HSE06 predicts that a neutral H interstitial defect in Mg₅NiO₆ (No. 12) (calculated in a cell of 36 atoms) has a calculated widest gap near the Fermi level of 3.397 eV, a calculated gap between filled and empty levels of 3.397 eV, a net spin moment of the cell of 5 μB and a largest spin moment on one atom of 1.698 μB.

LDA predicts that ordered Sr₀.₈Ca₀.₂S (No. 139) has a calculated widest gap near the Fermi level of 2.314 eV and a calculated gap between filled and empty levels of 2.314 eV.

HSE12s predicts that Ra₂CaSeO₆ (No. 225) has a calculated widest gap near the Fermi level of 4.223 eV and a calculated gap between filled and empty levels of 4.223 eV.

revPBE0 gives a Pt substitutional on Cd in hawleyite (CdS) (1 out of 16) a calculated widest gap near the Fermi level of 1.061 eV, a calculated gap between filled and empty levels of 0.000 eV, a net spin moment of the cell of 2 μB and a largest spin moment on one atom of 1.014 μB. Experimentally, undoped CdS (sphalerite, F-43m) has a band gap of 2.42 eV (298 K).